formula	space group	theory	remark	volume per atom [Å³/atom]
ordered Ti₂Sn₀.₅Ge₀.₅O₆	C222	SevenNet-l3i5 (machine-learned potential)	-	20.3
ordered Si₀.₅Sn₀.₅	Amm2	PET-OMAD-S (machine-learned potential)	-	26.7
In₆P₄SbAs	C2	PET-MAD-S 1.6 (machine-learned potential)	-	27.5
PdAuPb₄	I422	EAM (force field)	doubtful: it relaxed to a cell whose proportions differ from the given one's by over 8%	25.7